Ta₂NbW₈ in C2/m by GGA-PBEsol -> density of states within about 0.4 eV of the Fermi energy 0.423 states/eV per atom
CSe₂ in P-3m1 by r²SCAN -> density of states within about 0.4 eV of the Fermi energy 0.538 states/eV per atom
MnFe11Ir4 in Pm-3m, +1.6% biaxial strain in the (001) plane, other dimensions held by r²SCAN -> density of states within about 0.4 eV of the Fermi energy 0.594 states/eV per atom, spin polarization near the Fermi level -44.87 %, largest atomic spin magnetic moment 3.621 Bohr magnetons, elastic strain energy 9.372 meV atom⁻¹, average in-plane stress (tensile positive) 6.830 GPa
Sc₃YN₂ in P6₃/mmc, 4 GPa by GGA-PBEsol -> density of states within about 0.4 eV of the Fermi energy 0.680 states/eV per atom
TaNbAu₈Ag₂ in P4/mmm, under uniaxial strain of -1.5% in the [001] direction by GGA-PBEsol -> density of states within about 0.4 eV of the Fermi energy 0.472 states/eV per atom, axial stress under uniaxial loading (tensile positive) -0.737 GPa
MnPd₄ in P-1, uniaxial ε_[010] = +1%, ε⊥ = 0 by DFT-LDA -> density of states within about 0.4 eV of the Fermi energy 1.131 states/eV per atom, largest atomic spin magnetic moment 3.834 Bohr magnetons
Y₂Cu₂O₅ in P4₂/m by r²SCAN -> density of states within about 0.4 eV of the Fermi energy 0.336 states/eV per atom, isotropic shear modulus μ (Hill approximation) 52.98 GPa, VRH Young's modulus 143.2 GPa, c11 248.4 GPa, c12 112.7 GPa, c13 89.38 GPa
MnPd4Pt in C2/m, +3% biaxial strain in the (001) plane, other dimensions held by GGA-PBEsol -> density of states within about 0.4 eV of the Fermi energy 1.146 states/eV per atom, largest atomic spin magnetic moment 4.025 Bohr magnetons, elastic strain energy 34.40 meV atom⁻¹, average in-plane stress (tensile positive) 11.48 GPa
Ti₇C₂N₅ in C2/m, 4 GPa by DFT-LDA -> density of states within about 0.4 eV of the Fermi energy 0.350 states/eV per atom
C₁₀H₆As₄O₄ in Fmmm, biaxially strained by +2.4% in the (001) plane by MS-PBEl -> density of states within about 0.4 eV of the Fermi energy 0.052 states/eV per atom
Sn₃Pt₂Se₁₀ in P-3m1, biaxially strained by +1% in the (0001) plane by r2SCAN+D3(BJ) -> density of states within about 0.4 eV of the Fermi energy 0.113 states/eV per atom, elastic strain energy 2.190 meV atom⁻¹, average in-plane stress (tensile positive) 1.456 GPa
FeF₃ in Pm-3m, magnetic moments in a 90° spiral by DFT-LDA -> density of states within about 0.4 eV of the Fermi energy 0.514 states/eV per atom, largest atomic spin magnetic moment 3.312 Bohr magnetons, energy referenced to the calculation started from parallel spins -7.685 meV per Fe atom; vs lab value: FeF3 (pyrochlore, Fd-3m): ordered moment = 3.32 μB (for Fe, neutron diffraction)
MnAl2Ga in P63/mmc, spins parallel by WC -> density of states within about 0.4 eV of the Fermi energy 0.722 states/eV per atom, spin polarization near the Fermi level -60.60 %, largest atomic spin magnetic moment 1.220 Bohr magnetons
Ba₃Mn₂FeO₉ in P3m1 by r2SCAN+rVV10 -> density of states within about 0.4 eV of the Fermi energy 0.448 states/eV per atom, spin polarization near the Fermi level 33.20 %, largest atomic spin magnetic moment 3.543 Bohr magnetons
Sn₅Pb₄Si₃ in P3m1, 2 GPa by optB88-vdW -> density of states within about 0.4 eV of the Fermi energy 0.214 states/eV per atom
Y₆AsBi₃Sb₂ in C2 by r²SCAN -> density of states within about 0.4 eV of the Fermi energy 0.127 states/eV per atom